Calculations on the dissociation of adsorbed 1,3-cyclohexadiene into adsorbed cyclo[CH₂CHCHCHCHCH] and adsorbed H on Mo(111) (chd: 1,3-cyclohexadiene) with r2SCAN+rVV10//rev-vdW-DF2 (remark: not checked against measurements) yield a reaction energy (each species adsorbed separately) of -0.21 eV. With DFT-r2SCAN, we obtain for wurtzite Zn0.67Mg0.33O with Y on 8.33% of the cation sites and compensating vacancies on 4.17% of the cation sites (stress-free, one quasi-random Zn26Mg16Y4O48 cell, uniform polarization reversal through the layered hexagonal structure) (remark: not checked against measurements; includes an atom's hop to another site) a switching barrier of 54.4 meV per formula unit and an energy of the reversed state relative to the start, with the dopants left in place of 1.1 meV per formula unit. With r2SCAN+rVV10, we obtain for the reaction Ga (adatom) + Ge (top layer) → Ga (top layer) + Ge (adatom) (incorporation of an adatom) on otherwise bare Si(001)-2×1 surface with a full top layer of Ge atoms (surface supercell of 2.36 nm²) a mean length of the Ga atom's bonds to the host (as an adatom) of 2.56 Å and a mean length of the Ga atom's bonds to the host (in the top layer) of 2.40 Å. Calculations on the reaction O(surface) + Cl2(g) → 2 Cl(surface) + 1/2 O2(g) on initially unmodified, bare monoclinic ZrO₂(-111) in which 0.8 O per square nanometre have each given way to 2 Cl (cell area 1.33 nm²) with HSE06//r2SCAN+rVV10 (remark: not checked against measurements) yield a mean reaction energy (from zero up to this coverage) of -1.40 eV. With ωB97M-V/C-PCM//B3LYP-D4, we obtain for the aqueous cleavage of the Si-Ge bond of Si(GeH3)(OH)2-GeH3 (a cluster model of SiGe) by water (helped by NH3) (3 further explicit waters, etchant at 1 mol/L, associative path) (remark: this method missed its lab check; ωB97M-V's barriers for Ge and SiGe are far above those from measured etch rates) a Gibbs energy barrier at 25 °C (largest rise from the reactants or any minimum reached first) of 59.2 kJ/mol and a log10 of the Eyring rate per bond in s⁻¹ (25 °C, 1 mol/L of etchant) of 2.4. With LAK on r2SCAN geometries, we obtain for an O atom (bonded to 1 In, 1 Ga and 1 Zn; 2.69 Å from the defect) at interstitial H (charge +1; as a hydroxyl; nearest metals In at 2.5 Å, In at 2.6 Å, In at 2.7 Å, Zn at 2.9 Å and Ga at 3.2 Å) in low-density amorphous InGaZnO₄ (4.75 g/cm³) (remark: such values missed their lab check; a learned potential made the glass) a quadrupole coupling C_Q of ¹⁷O of 5.15 MHz. With CCSD(T)//ωB97X-D3(BJ), we obtain for the gas-phase dissociative electron attachment e⁻ + HfCl2(OEt) → HfCl2 + OEt⁻ (remark: not checked against measurements; spin-contaminated) a thermochemical threshold energy at 0 K of 3.63 eV. With transition-state theory on r2SCAN+rVV10, we obtain for HfCl4 adsorbed on a full inhibitor layer of 1,3-dimethylimidazol-2-ylidene (bound by IMe → C5H7N2* + ½ H2; 3.4 per nm²) on bare W(110) slab (supercell area of 1.48 nm²) (remark: not checked against measurements; with estimated vibrations) a Arrhenius activation energy of molecular desorption (250 °C) of 0.72 eV, a log10 of the prefactor of molecular desorption in s⁻¹ (250 °C) of 17.8, a log10 of the rate constant of molecular desorption in s⁻¹ (150 °C) of 9.1, a log10 of the rate constant of molecular desorption in s⁻¹ (250 °C) of 10.8 and a log10 of the rate constant of molecular desorption in s⁻¹ (350 °C) of 11.9. With PBEsol on HSE06 geometries, we obtain for a vacancy of O next to interstitial H in HfSiO4 [I41/amd] (charge -2, spin 1/2, about C1 symmetry, nucleus: Hf with 1 H at 1.86 Å and 6 O at 2.20 to 2.64 Å, with the most spin) (remark: hardly checked against measurements for such a metal; the orbital term is left out, and may be large; the isotropic part lacks core polarization) an isotropic ¹⁷⁷Hf hyperfine coupling a of -23.2 MHz and an axial ¹⁷⁷Hf hyperfine coupling b (A∥ = a + 2b) of -9.37 MHz. Calculations on the gas-phase dissociative ionization e⁻ + MoCp(allyl)(CO) → Mo(allyl)(CO) + Cp⁺ + 2 e⁻ with r2SCAN-D4//ωB97X-D3(BJ) (remark: not checked against measurements; a ground state's spin is unsure) yield a thermochemical threshold energy at 0 K of 12.49 eV. With ωB97X-D3(BJ), we obtain for gaseous BCpCl2⁺ (doublet, cation of: dichloro(cyclopentadienyl)borane) a Hirshfeld charge on the B atom of 0.19 e, a Hirshfeld charge on the cyclopentadienyl ligand of 0.78 e, a Hirshfeld charge on each Cl atom of 0.01 e, a Hirshfeld spin population on the B atom of 0.01, a Hirshfeld spin population on the cyclopentadienyl ligand of 0.98 and a Hirshfeld spin population on each Cl atom of 0.01. Calculations on the reaction O-[C3H9Si]* + Hf(NO3)4 → O-Hf(NO3)3* + [C3H9Si]NO3 at a full inhibitor layer of (dimethylamino)trimethylsilane (bound by SiMe3(NMe2) + H* → SiC3H9* + C2H7N; 2.8 per nm²), less one molecule per cell, on OH-terminated amorphous SiO₂ (4.1 OH nm⁻²) (supercell area of 1.45 nm²) with r2SCAN+rVV10 (remark: one patch of a glass that a learned potential made; the slab has a lower form) yield a Bader charge of the reacting Si atom at the transition state of 2.83 e and a Bader charge of the reacting Hf atom at the transition state of 2.71 e.